{"compound": "W2SnS6", "space_group": "P3m1", "system": "(0001) in-plane biaxial strain of -2%", "method": "vdW-DF2", "D(E) averaged from about 0.2 eV below to about 0.2 eV above EF [states/eV per atom]": 0.094}
{"compound": "Mg4Pd3Cu", "space_group": "R-3m", "method": "LAK", "D(E) averaged from about 0.2 eV below to about 0.2 eV above EF [states/eV per atom]": 0.339}